Simulation summary

1. Ni cluster of 4 atoms on the Si(111) surface, each top Si site bearing a single CH3, most stable flat-lying geometry: r2SCAN+rVV10 (remark: an atom lies within the surface; the lowest form lies wholly beneath the top layer; the flat form isn't level) shortest distance to a surface Si atom 2.25 Å, net Bader charge on the cluster -1.40 e, adhesion energy against the free cluster frozen in this shape (positive if bound) 13.03 eV